{"compound": "beryllium- and germanium-codoped wurtzite GaN, with 4.17% and 4.17% of cation sites occupied, respectively", "system": "fully relaxed, single Ga44Be2Ge2N48 SQS", "method": "r2SCAN+rVV10", "remark": "not checked against measurements", "thickness-mode electromechanical coupling coefficient kt² [%]": 1.4}
{"compound": "wurtzite GaN with Ca on 8.33% of the cation sites and Nb on 4.17% of the cation sites", "system": "stress-free, one quasi-random Ga42Ca4Nb2N48 cell", "method": "DFT (PBEsol)", "remark": "not checked against measurements", "thickness-mode electromechanical coupling coefficient kt² [%]": 2.9}
{"compound": "wurtzite GaN with P on 2.08% of the anion sites", "system": "stress-free, Ga48PN47 cell", "method": "r2SCAN+rVV10", "remark": "not checked against measurements", "thickness-mode electromechanical coupling coefficient kt² [%]": 1.5}
{"compound": "wurtzite GaN with Zn on 8.33% of the cation sites and Hf on 8.33% of the cation sites", "system": "(0001) film at +2% biaxial strain, one quasi-random Ga40Zn4Hf4N48 cell", "method": "DFT-LDA", "remark": "not checked against measurements", "thickness-mode electromechanical coupling coefficient kt² [%]": 6.4}